alpha-gallium mononitride, interstitial Pd atom, in the lowest form on its migration path | DFT-PBEsol (remark: not checked against measurements) | algebraically smallest eigenvalue of Pij, the elastic dipole tensor, in the 0 charge state (positive if the crystal expands): 20.5 eV | intermediate principal elastic dipole component, charge 0 (sign convention: positive = expansive): 22.6 eV | elastic dipole tensor, max. principal value (q = 0, > 0 for expansion): 29.1 eV
bixbyite diindium trioxide, Ni substituting for In, in its lowest form at each charge | DFT-HSE06 (remark: the supercell may bias an open shell's anisotropy; not checked against measurements) | algebraically smallest eigenvalue of Pij, the elastic dipole tensor, in the 0 charge state (positive if the crystal expands): -13.8 eV | intermediate principal elastic dipole component, charge 0 (sign convention: positive = expansive): -9.7 eV | elastic dipole tensor, max. principal value (q = 0, > 0 for expansion): -7.4 eV
wurtzite AlN (space group P63mc), Ti on Al's site next to interstitial H, in its lowest form at each charge | DD-r2SCAN (remark: not checked against measurements) | lowest eigenvalue of the elastic dipole tensor in charge state -1, with the Fermi level at the VBM (positive for lattice expansion): 5.7 eV | elastic dipole P_mid (intermediate eigenvalue, positive for outward expansion of the crystal), charge -1, EF = VBM: 15.5 eV | largest principal elastic dipole component, q = -1, Fermi level referenced to and set at the VBM (positive sign for lattice dilation): 15.7 eV
hafnon (hafnium(IV) silicate), vacant O site, in its lowest form at each charge | DFT-r2SCAN (remark: the spin is unsure; not checked against measurements) | lowest eigenvalue of the elastic dipole tensor in charge state -2, with the Fermi level at the VBM (positive for lattice expansion): -1.7 eV | elastic dipole P_mid (intermediate eigenvalue, positive for outward expansion of the crystal), charge -2, EF = VBM: 1.5 eV | largest principal elastic dipole component, q = -2, Fermi level referenced to and set at the VBM (positive sign for lattice dilation): 7.5 eV
θ-tantalum(III) nitride (space group P-6m2, #187), interstitial C atom, in the lowest form on its migration path | RPBE (remark: a rival form or path lies close; a doubtful electronic state; not checked against measurements) | lowest eigenvalue of the elastic dipole tensor (positive for lattice expansion): 22.2 eV | P2, elastic dipole tensor eigenvalue with P1 ≤ P2 ≤ P3 (positive for expansion): 22.2 eV | P1 (elastic dipole principal values ordered P1 ≥ P2 ≥ P3, positive for dilatation of the crystal): 36.3 eV
4H-carborundum, N–F defect pair (N_{C}–F_{C}), in its lowest form at each charge | DFT-HSE06 (remark: not checked against measurements) | lowest eigenvalue of the elastic dipole tensor in charge state -1, with the Fermi level at the VBM (positive for lattice expansion): -0.4 eV | elastic dipole P_mid (intermediate eigenvalue, positive for outward expansion of the crystal), charge -1, EF = VBM: 4.5 eV | largest principal elastic dipole component, q = -1, Fermi level referenced to and set at the VBM (positive sign for lattice dilation): 22.0 eV
C16 copper dialuminide, Rh substituting for Al | DFT-r2SCAN (remark: not checked against measurements) | lowest eigenvalue of the elastic dipole tensor (positive for lattice expansion): -8.8 eV | P2, elastic dipole tensor eigenvalue with P1 ≤ P2 ≤ P3 (positive for expansion): -1.5 eV | P1 (elastic dipole principal values ordered P1 ≥ P2 ≥ P3, positive for dilatation of the crystal): -0.1 eV
β-gallium sesquioxide (space group C2/m, #12), C substituting for O, in its lowest form at each charge | DD-r2SCAN (remark: not checked against measurements) | algebraically smallest eigenvalue of Pij, the elastic dipole tensor, in the 0 charge state (positive if the crystal expands): -5.1 eV | intermediate principal elastic dipole component, charge 0 (sign convention: positive = expansive): 10.6 eV | elastic dipole tensor, max. principal value (q = 0, > 0 for expansion): 12.1 eV
hafnium(IV) oxide (HfO2) (space group Pca2_1, #29), interstitial Ag atom, in the lowest form on its migration path | DFT-PBEsol (remark: a rival form or path lies close; not checked against measurements) | lowest eigenvalue of the elastic dipole tensor in charge state +1, with the Fermi level at the VBM (positive for lattice expansion): 18.6 eV | elastic dipole P_mid (intermediate eigenvalue, positive for outward expansion of the crystal), charge +1, EF = VBM: 21.5 eV | largest principal elastic dipole component, q = +1, Fermi level referenced to and set at the VBM (positive sign for lattice dilation): 27.7 eV
diamond-cubic Ge (space group Fd-3m), vacancy of Ge next to interstitial O, in its lowest form at each charge | DFT-r2SCAN | lowest eigenvalue of the elastic dipole tensor in charge state -1, with the Fermi level at the VBM (positive for lattice expansion): -12.2 eV | elastic dipole P_mid (intermediate eigenvalue, positive for outward expansion of the crystal), charge -1, EF = VBM: -5.0 eV | largest principal elastic dipole component, q = -1, Fermi level referenced to and set at the VBM (positive sign for lattice dilation): 2.9 eV
β-trisilicon tetranitride, Sc substituting for Si, in its lowest form at each charge | DD-r2SCAN (remark: the supercell may bias an open shell's anisotropy; not checked against measurements) | algebraically smallest eigenvalue of Pij, the elastic dipole tensor, in the 0 charge state (positive if the crystal expands): 15.8 eV | intermediate principal elastic dipole component, charge 0 (sign convention: positive = expansive): 20.4 eV | elastic dipole tensor, max. principal value (q = 0, > 0 for expansion): 25.3 eV
rutile GeO2 (space group P42/mnm), interstitial F, in the lowest form on its migration path | DFT-r2SCAN (remark: a rival form or path lies close; not checked against measurements) | lowest eigenvalue of the elastic dipole tensor in charge state -1, with the Fermi level at the VBM (positive for lattice expansion): 6.7 eV | elastic dipole P_mid (intermediate eigenvalue, positive for outward expansion of the crystal), charge -1, EF = VBM: 10.4 eV | largest principal elastic dipole component, q = -1, Fermi level referenced to and set at the VBM (positive sign for lattice dilation): 15.6 eV
hexagonal La2O3 (space group P-3m1), F on O's site next to a vacancy of La, in its lowest form at each charge | DFT-HSE06 (remark: not checked against measurements) | lowest eigenvalue of the elastic dipole tensor in charge state -2, with the Fermi level at the VBM (positive for lattice expansion): 5.4 eV | elastic dipole P_mid (intermediate eigenvalue, positive for outward expansion of the crystal), charge -2, EF = VBM: 7.9 eV | largest principal elastic dipole component, q = -2, Fermi level referenced to and set at the VBM (positive sign for lattice dilation): 9.2 eV
indium gallium zinc oxide (InGaZnO4) (space group P2/m, #10), N substituting for O, with its cations ordered, in its lowest form at each charge | DFT-HSE06 (remark: the supercell may bias an open shell's anisotropy; not checked against measurements) | algebraically smallest eigenvalue of Pij, the elastic dipole tensor, in the 0 charge state (positive if the crystal expands): 1.5 eV | intermediate principal elastic dipole component, charge 0 (sign convention: positive = expansive): 2.2 eV | elastic dipole tensor, max. principal value (q = 0, > 0 for expansion): 3.5 eV
theta-aluminum(III) oxide, vacancy–F defect pair (Va_{Al}–F_{O}), in its lowest form at each charge | DD-r2SCAN (remark: the supercell may bias an open shell's anisotropy; not checked against measurements) | lowest eigenvalue of the elastic dipole tensor in charge state -1, with the Fermi level at the VBM (positive for lattice expansion): -15.3 eV | elastic dipole P_mid (intermediate eigenvalue, positive for outward expansion of the crystal), charge -1, EF = VBM: -4.0 eV | largest principal elastic dipole component, q = -1, Fermi level referenced to and set at the VBM (positive sign for lattice dilation): 5.8 eV
cubic BAs (space group F-43m), interstitial H, in the lowest form on its migration path | DFT-r2SCAN (remark: not checked against measurements) | lowest eigenvalue of the elastic dipole tensor in charge state +1, with the Fermi level at the VBM (positive for lattice expansion): 4.2 eV | elastic dipole P_mid (intermediate eigenvalue, positive for outward expansion of the crystal), charge +1, EF = VBM: 4.3 eV | largest principal elastic dipole component, q = +1, Fermi level referenced to and set at the VBM (positive sign for lattice dilation): 13.4 eV